r²SCAN+rVV10 with HSE06 band edges predicts that CuPd (110) on top of Pb-ended tetragonal perovskite-type PbTiO$_{3}$ (100) has a Schottky barrier Φ$_{n}$ of 1.55 eV.

r²SCAN+rVV10 with HSE06 band edges predicts that Ag (100) (Fm$\bar{3}$m)/Li$_{3}$Sb (100) (Fm$\bar{3}$m) (remark: this method failed a lab check: a barrier's change between two metals on one substrate) has a Schottky barrier Φ$_{n}$ of 0.962 eV and a Schottky barrier Φ$_{p}$ of 0.0665 eV.